DFT-r2SCAN run on TaRuAl [#107] finished: density of states within about 0.2 eV of the Fermi level = 0.391 states/eV per atom, mean Fermi velocity = 3.435 10⁵ m/s, Drude plasma energy (mean over directions) = 2.892 eV, Drude plasma energy (in the basal plane) = 2.542 eV, Drude plasma energy (along c) = 3.488 eV, resistivity times mean free path, ρλ (mean over directions) = 24.38 10⁻¹⁶ Ω m²
DFT-r2SCAN run on BaSrZn2 [#123] finished: density of states within about 0.2 eV of the Fermi level = 0.668 states/eV per atom, mean Fermi velocity = 4.957 10⁵ m/s, Drude plasma energy (mean over directions) = 4.363 eV, Drude plasma energy (in the basal plane) = 4.597 eV, Drude plasma energy (along c) = 3.853 eV, resistivity times mean free path, ρλ (mean over directions) = 16.11 10⁻¹⁶ Ω m²
rSCAN run on MgHfPdIn [#216] finished: density of states within about 0.2 eV of the Fermi level = 0.395 states/eV per atom
SCAN run on TaNb2Cr2Mo [#65], (010) plane strained biaxially by +2.4%, remaining dimensions unchanged finished: density of states within about 0.2 eV of the Fermi level = 0.826 states/eV per atom
rev-vdW-DF2 run on Hf3NbRh2 [P4/mmm] finished: density of states within about 0.2 eV of the Fermi level = 0.728 states/eV per atom
LDA (VWN) run on Sn2S2SeTe [#156], uniaxial [1-100] strain of -1% finished: density of states within about 0.2 eV of the Fermi level = 0.234 states/eV per atom
r2SCAN+rVV10 run on Mo2NiSi2 [#127] finished: density of states within about 0.2 eV of the Fermi level = 0.526 states/eV per atom
HSE06+D3(BJ) run on laitakarite (Bi4Se2S) finished: density of states within about 0.2 eV of the Fermi level = 0.062 states/eV per atom